Simulation summary

interstitial molecular O$_{2}$ in amorphous indium zinc oxide (In:Zn = 1:5) (at a site beside a void where it rests at charge 0 as a triplet O2 molecule, with O bonded to Zn at 2.35 Å, Zn at 2.46 Å, and O bonded to Zn at 2.43 Å) was studied in DD-PBE0 (remark: a learned potential made the glass; not checked against measurements, and a related check on crystals missed; one site in one model), where its effective Hubbard correlation energy U of the defect equals 0.11 eV. the gas-phase reaction SrCp2 + HF → SrCpF + CpH was studied in CCSD(T)//PBE0-D3(BJ) (remark: not checked against measurements; the saddle lies below the separated products; the reactants first form a complex; the barrier from the reactants' complex may be much higher), where its single-step enthalpy of the transition state relative to separated reactants at 298 K equals -31.4 kJ mol⁻¹.